Simulation summary

Task: estimate the OFR2 result for Sc2AuAg (P4/mmm).
Answer: formation energy -0.56 eV atom⁻¹

Task: estimate the GGA-PBEsol result for BaCaCu (P4/nmm) (remark: without LO-TO splitting).
Answer: maximum zone-center phonon frequency (no LO-TO splitting) 178 cm⁻¹

Task: estimate the HSE12 result for CdGaAsS (R3m) (-1% biaxial strain in the (0001) plane).
Answer: theoretical band-gap energy 1.75 eV

Task: estimate the HLE17 result for MgHgS2 (R-3m).
Answer: directional harmonic mean hole mass ⟨1/mh*⟩⁻¹ 1.205 m0

Task: estimate the r²SCAN result for Ga5P3Sb2 (Imm2).
Answer: density ρ 4.869 g cm⁻³, average nearest-neighbor distance 2.410 angstrom, cell length a 4.045 angstrom, cell length b 20.30 angstrom, unit cell dimension c 5.689 angstrom and mean Ga-site bond distance (CN = 4) 2.481 angstrom

Q: What does LDA give for Ge5Si3C2 (R3m)?
A: The volume is 16.7 Å3/atom.

Task: estimate the GGA-PBEsol result for YScZnAg (P4mm) (remark: doubtful).
Answer: resistivity ρ at 300 K 57.2 μΩ·cm

Q: What does r²SCAN give for Cd2Zn2S3Se (Cmm2) (+2.4% axial strain in the [010] direction)?
A: The static dielectric constant is 9.4.